{"compound": "Tl2W3MoO12", "space_group": "C2/m, no. 12", "method": "r2SCAN+U shifted to the HSE06 gap", "calculated onset–gap separation (E_onset − E_gap) [eV]": 0.60, "direct absorption onset at α = 10 μm⁻¹ [eV]": 3.52, "direct absorption coefficient at 589 nm [per μm]": 3.9, "theoretical maximum power conversion efficiency of a 0.5 μm thick solar cell from direct absorption [%]": 16.4}
{"compound": "Y4GeO8", "space_group": "Pnma, no. 62", "method": "r2SCAN shifted to the HSE06 gap", "direct absorption onset at α = 1 μm⁻¹ [eV]": 5.71, "calculated onset–gap separation (E_onset − E_gap) [eV]": 0.70, "direct absorption onset at α = 10 μm⁻¹ [eV]": 6.44, "direct absorption coefficient at 589 nm [per μm]": 0.00, "theoretical maximum power conversion efficiency of a 0.5 μm thick solar cell from direct absorption [%]": 0.0}
{"compound": "SrIn2Ga2", "space_group": "I4/mmm", "method": "r2SCAN", "Vzz(Sr) [×10²¹ V/m²]": 1.79, "electric field gradient asymmetry η at the strontium nucleus": 0.00, "Sr quadrupolar coupling constant CQ (absolute value) [MHz]": 13.2, "highest zero-field quadrupole resonance frequency of the Sr nuclei [MHz]": 2.19, "Vzz(In) [×10²¹ V/m²]": -9.43, "electric field gradient asymmetry η at the indium nucleus": 0.00}
{"compound": "Lu2ZnO4", "space_group": "C2/m, no. 12", "method": "r2SCAN", "occupation n_2p per O atom": 5.0, "mean energy of the filled oxygen 2p states measured from the valence band edge [eV]": -2.18}
{"compound": "Tl4PoCl2", "space_group": "I-42d, no. 122", "method": "r2SCAN+rVV10", "energy above hull (E_hull) [meV/atom]": 22, "cohesion energy [eV per atom]": 2.84, "calculated density [g/cc]": 8.11, "formation energy with SOC [eV per atom]": -0.690}
{"compound": "C14H10MnN6Ni", "space_group": "C2/m, no. 12", "method": "HSE06", "calculated electronic band gap [eV]": 3.5}
{"compound": "CuMg6CoO8", "space_group": "P4/mmm", "method": "HSE06", "calculated electronic band gap [eV]": 1.0}
{"compound": "NiPt6Ga2", "space_group": "C2/m, no. 12", "method": "r2SCAN", "ΔHf [eV per atom]": -0.4}
{"compound": "Na2CoS2", "space_group": "Ibam, no. 72", "method": "r2SCAN", "Co quadrupolar coupling constant CQ (absolute value) [MHz]": 11.3, "highest zero-field quadrupole resonance frequency of the Co nuclei [MHz]": 2.42, "Vzz(S) [×10²¹ V/m²]": -4.70, "electric field gradient asymmetry η at the sulfur nucleus": 0.28, "S quadrupolar coupling constant CQ (absolute value) [MHz]": 7.89, "highest zero-field quadrupole resonance frequency of the S nuclei [MHz]": 4.00}
{"compound": "Cs3Rb2InBr6", "space_group": "C2/m", "method": "r2SCAN+rVV10", "effective mass of electrons along the crystallographic b axis [m0]": 0.39, "electron mass parallel to the c-axis [m0]": 0.60}
{"compound": "Al(SeH)Se", "space_group": "Pma2, no. 28", "method": "r2SCAN+rVV10", "energy above hull (E_hull) [meV/atom]": 10, "cohesion energy [eV per atom]": 3.49, "calculated density [g/cc]": 3.58}
{"compound": "Ba2Zn4SnSi3", "space_group": "P4mm, no. 99", "method": "r2SCAN", "calculated Eg (with SOC) [eV]": 0.00}
{"compound": "Co3AsO8", "space_group": "C2/m, no. 12", "method": "r2SCAN+U", "total magnetic moment per atom [Bohr magnetons per atom]": 0.0}
{"compound": "Sc3IrSi3", "space_group": "C2/m", "method": "r2SCAN", "absorption cross section per unit volume of a small sphere in water from 400 to 700 nm [μm²/μm³]": 13, "absorption cross section per unit volume of a small sphere in water from 700 to 1350 nm [μm²/μm³]": 7.2}
{"compound": "TiTa5Nb4", "space_group": "C2/m, no. 12", "method": "r2SCAN", "ΔHf [eV per atom]": 0.0}
{"compound": "Sc2TiZn6", "space_group": "P6/mmm, no. 191", "method": "r2SCAN", "absorption cross section per unit volume of a small sphere in water from 400 to 700 nm [μm²/μm³]": 22, "absorption cross section per unit volume of a small sphere in water from 700 to 1350 nm [μm²/μm³]": 5.5}
{"compound": "C28H26Mn2N4O10", "space_group": "P-1, no. 2", "method": "r2SCAN+rVV10", "average spin moment per Mn atom including induced moments [μB]": 5}
{"compound": "LaPd4Zn", "space_group": "Cmmm, no. 65", "method": "r2SCAN", "mean atomic volume [Å³ per atom]": 18}
{"compound": "Sr2BiSnO6", "space_group": "P21/c", "method": "r2SCAN", "interband part of Im ε(ω) at a photon energy of 0.5 eV": 0.01, "interband part of Im ε(ω) at a photon energy of 0.75 eV": 0.01, "interband part of Im ε(ω) at a photon energy of 1 eV": 0.01, "interband part of Im ε(ω) at a photon energy of 1.25 eV": 0.00, "interband part of Im ε(ω) at a photon energy of 1.5 eV": 0.00, "interband part of Im ε(ω) at a photon energy of 2 eV": 0.40}
{"compound": "MgPtCuAu", "space_group": "Pmmm, no. 47", "method": "r2SCAN", "⟨ε2^inter⟩ (800–2500 nm)": 40}
{"compound": "Tl2HoErSe4", "space_group": "P2/m, no. 10", "method": "r2SCAN+rVV10 shifted to the HSE06 gap", "index of refraction along b at a wavelength of 589 nm": 2.92, "index of refraction for a-polarized light (589 nm)": 2.92, "n(589 nm, E ⊥ ab)": 3.06}
{"compound": "LiPSeS2", "space_group": "C2/m", "method": "r2SCAN shifted to the HSE06 gap", "RI at 589 nm (19° from the c axis)": 2.46, "index of refraction along b at a wavelength of 589 nm": 2.46, "589 nm refractive index along an indicatrix axis inclined at 14° to a": 2.77}
{"compound": "Rb2LiCu3F12", "space_group": "R-3m, no. 166", "method": "HSE06", "calculated electronic band gap [eV]": 3.0}
{"compound": "MnPt5Ag2", "space_group": "I4/mmm", "method": "r2SCAN", "Mn-projected spin moment magnitude from a calculation with spin-orbit coupling [μB]": 4.05, "net spin magnetic moment including spin–orbit interaction [μB per formula unit]": 5.06}
{"compound": "RhZn3", "space_group": "I4/mmm, no. 139", "method": "r2SCAN", "remark": "metallic, and in good metals electrons carry most of the heat", "Pugh's ratio B/G": 3.08, "longitudinal wave speed cL [km/s]": 4.83, "shear sound velocity [km/s]": 2.30, "mean sound velocity vm [km/s]": 2.59, "θD [K]": 324, "glass limit of κ_lat [W/m-K]": 0.93}
{"compound": "MnInAlTe4", "space_group": "I-4", "method": "r2SCAN+rVV10", "In quadrupolar coupling constant CQ (absolute value) [MHz]": 14.0, "highest zero-field quadrupole resonance frequency of the In nuclei [MHz]": 2.33, "Vzz(Al) [×10²¹ V/m²]": 0.46, "electric field gradient asymmetry η at the aluminum nucleus": 0.00, "Al quadrupolar coupling constant CQ (absolute value) [MHz]": 1.62, "highest zero-field quadrupole resonance frequency of the Al nuclei [MHz]": 0.486}
{"compound": "KLiS", "space_group": "P6_3/mmc, no. 194", "method": "r2SCAN shifted to the HSE06 gap", "ordinary-ray index of refraction at a wavelength of 589 nm": 1.88, "nc(589 nm)": 1.96}
{"compound": "Sr4CrMoO8", "space_group": "C2/m", "method": "r2SCAN+U", "total magnetic moment per atom [Bohr magnetons per atom]": 0.0}
{"compound": "Y3Pd12In", "space_group": "P4/mmm, no. 123", "method": "r2SCAN", "ΔHf [eV per atom]": -0.8}
{"compound": "Cs2EuF6", "space_group": "P-3m1", "method": "r2SCAN", "Vzz(Cs) [×10²¹ V/m²]": -3.47, "electric field gradient asymmetry η at the cesium nucleus": 0.02, "Cs quadrupolar coupling constant CQ (absolute value) [MHz]": 0.288, "highest zero-field quadrupole resonance frequency of the Cs nuclei [MHz]": 0.062, "Vzz(F) [×10²¹ V/m²]": 8.83, "electric field gradient asymmetry η at the fluorine nucleus": 0.02}
{"compound": "Cr2PSe6", "space_group": "P-31m", "method": "r2SCAN+rVV10", "average Cr Bader charge [e]": 1.21, "average P Bader charge [e]": 0.55, "average Se Bader charge [e]": -0.50}
{"compound": "Ca2LaUS6", "space_group": "R3", "method": "r2SCAN+rVV10 shifted to the HSE06 gap", "static index of refraction (electronic only)": 2.30, "optical permittivity ε_opt": 5.30, "n(589 nm)": 2.43, "long-wavelength birefringence": 0.000, "birefringence Δn at 589 nm": 0.006, "constringence": 12}